## amorphous SiO2 with 4.1 OH per nm², reaction O-H* + SiH3(NMe2) → O-SiH3* + HNMe2 (first ligand exchange), 1.45 nm² cell
RPBE//r2SCAN+rVV10 results
remark: r2SCAN+rVV10 missed its lab check on barriers; a lower path may exist; one patch of a glass that a learned potential made
activation barrier relative to the adsorbed state: 0.30 eV
relative energy of the transition state (zero = separated reactants): 0.09 eV
activation energy of the reverse reaction starting from the adsorbed products: 0.50 eV
overall energy barrier including desorption (largest rise from any state to a later one): 0.34 eV

## w-ZnO:Be with Be at 16.7% of cation sites, unstressed, one Zn40Be8O48 SQS, +P to −P along the lowest unconstrained path located, 48 f.u. switched
r2SCAN+rVV10 results
remark: not checked against measurements
energy barrier for polarization reversal: 57.1 meV per formula unit

## hexagonal carborundum (P63mc), In_Si at the (4,1) SF on (0001), 4H crystal, Zhdanov numbers ordered toward the Si face, Q = -1, vs. the same defect on a hexagonal bulk site on the energetically favored side of the polar fault
PBEsol on rescaled r2SCAN geometries (VASP) results
remark: not checked against measurements; uncertain by about 0.005 eV from the potential step across the fault
site energy ΔE in a cubic stacking environment, 0.3 Å from the centre of the planar defect towards the cation-terminated face: 0.025 eV
segregation energy E_seg (negative if favorable) in locally cubic stacking, 2.2 Å from the fault center on the anion-face side: 0.095 eV
segregation energy in a hexagonally stacked layer 2.8 Å from the fault centre towards the cation face: -0.067 eV

## vacant O site near the boundary between non-crystalline Al2O3 and non-crystalline InGaZnO4, 3.2 Å deep in the a-Al2O3 layer measured from interface 1, bonded to 4 Al
HISS results
remark: one site in one model; shallow levels aren't counted; the defect moves or rebonds away from this site; a lower structure may be missing
stable charge state q for any E_F in the a-InGaZnO4 gap: 2 e